When MgLa₂SnO₆ (R-3) (+1.6% [0001] uniaxial strain) is calculated with r²SCAN, the mean transverse normal strain is -0.319 %.
When RuPt₂Al₄ (R-3m) (+1% [0001] uniaxial strain) is calculated with r²SCAN, the mean transverse normal strain is -0.263 %.